Simulation summary

MEAM (force field) gives CoNi2Al3 intermetallic [P4/mmm] (remark: doubtful: it relaxed to a cell whose proportions differ from the given one's by over 8%) an atomic volume of 11.9 Å3/atom.
PET-OMat-S (machine-learned potential) predicts that ThPtPb [P-62m] has a lowest zone-center optical phonon frequency (negative if imaginary) of 22.58 cm-1.